{"compound": "molybdenum (110) surface with a half-monolayer (2×1) oxygen overlayer in threefold hollow sites, after adsorption of 10.7 chlorine atoms per square nanometer", "system": "removal of one surface atom as MoOCl4(g), cell area 1.12 nm²", "method": "RPBE//r²SCAN+rVV10", "remark": "not checked against measurements; a rebuilt layer, which a real surface needn't reach; an upper bound", "E_rem, lowest value among the sites found, any ligands sourced from the surface [eV]": 1.03}
{"compound": "silicon (111) surface, initially bare with a (2×2) adatom and rest-atom structure, with 3.9 × 10¹⁴ H atoms/cm² adsorbed", "system": "removal of one surface atom as SiH2(g), cell area 1.53 nm²", "method": "r²SCAN+rVV10", "remark": "not checked against measurements; an upper bound", "E_rem, lowest value among the sites found, any ligands sourced from the surface [eV]": 4.97}